Formula	Space group	Case	Functional	Remark	Result
Cu3Au	Pm-3m	superlattice intrinsic stacking fault on (111), with a shift of 1/3[-1-12], under 2% compressive biaxial strain in the plane	DFT-r2SCAN	rough	dilatation normal to the fault plane 0.02 Å
wurtzite AlN	#186	P_Al, charge -1, spin 1/2, about Cs symmetry, nucleus: Al with 4 N at 1.88 to 1.90 Å, 5.03 Å from the atom with the most spin, mean of 2 alike	DD-PBE0 on HSE06 geometries	this charge is never the stable one	²⁷Al quadrupolar coupling constant 1.60 MHz; atomic spin population (Voronoi partitioning) 0.003 electrons
clean 2×1-reconstructed Si(001) surface	-	band of the antisymmetric Si-Cl stretch of Cl bonded to Si (one mode per cell) at the reacting site after the step SiH2Cl2(g) → SiHCl2* + H* (at the two atoms of one dimer (bare Si and bare C)), 2.4 nm² surface cell	DFT-PBEsol	the product may have lower forms	average length of the stretching bonds 2.059 Å
parallel bilayer of WSe2 with its upper layer shifted 1/6 of the cell's long diagonal from AbA AbA stacking	-	under a vertical pressure of 8 GPa, sites lettered from the bottom, anions in capitals, AbA BcB is at 1/3	r2SCAN+rVV10	not checked against measurements	ΔH relative to AbA BcB 192.82 meV per unit cell; van der Waals gap (distance between facing atomic planes) 3.044 Å; Δφ (electrostatic potential in vacuum, above minus below) -27.4 mV